MnPdCo2Ni4 (Pmm2); AM05 (remark: doubtful: it includes the strain energy of another functional's geometry); formation enthalpy 0.04 eV per atom
CdZnSn2O6 (R3); PBEsol; a 5.415 angstrom; lattice parameter c 14.42 angstrom; density ρ 6.956 g/cc; mean NN distance 2.065 angstrom; minimum distance from O to its nearest neighbors 2.044 angstrom; longest O bond length in the first coordination shell 2.293 angstrom
Bi3Sb3Te4Se2 (P3m1); PBE+D3(BJ); formation enthalpy -0.17 eV per atom
Ca6MnFe3O12 (C2); PBE+U; largest on-site spin moment 4.230 μB
YCuS2O8 (Amm2); MACE-MPA-0 (machine-learned potential) (remark: doubtful: it relaxed to a cell whose proportions differ from the given one's by over 8%; without LO-TO splitting); ω_max(Γ) 1137 cm^-1
Ti3Ag5 (P4/mmm); PBEsol; formation enthalpy 0.04 eV per atom
NaAg3Li4S4 (P-43m), -1% biaxial strain in the (001) plane; HSEsol; calculated direct band gap 2.025 eV
Ti10Ge5Si (Amm2); PBEsol; a 5.137 angstrom; lattice parameter b 12.95 angstrom; lattice parameter c 7.489 angstrom; density ρ 5.801 g/cc; mean NN distance 2.557 angstrom; minimum distance from Ti to its nearest neighbors 2.539 angstrom